Calculated properties

A Ga atom (neighbours O at 1.83, 1.86, 1.86 and 1.87 Å; nearest metal Zn at 2.81 Å; 2.53 Å from the defect) at interstitial H (charge 0; as H on metal; nearest metals Zn at 2.0 Å, Ga at 2.3 Å, Ga at 2.5 Å, Zn at 2.6 Å and Zn at 2.7 Å) in amorphous InGaZnO4 was studied in DFT (r2SCAN) (remark: a learned potential made the glass; the structure isn't a minimum in HSE06; this form is never the stable one in HSE06), where its s contribution to the local spin moment in the PAW sphere equals -0.002 electrons, its p-projected spin density integrated over the atomic PAW sphere equals -0.003 electrons and its net spin of d character in the atom's projector augmented-wave sphere equals 0.001 electrons.